Calculated properties

| Compound | Symmetry | System | Method | Energy of substitution [eV] |
|---|---|---|---|---|
| Sr3Sn2O7 | Cmcm | substitutional As on the O site (AsO) (site 1 of 4), 1 in 28 | SevenNet-l3i5 (machine-learned potential) | 5.87 |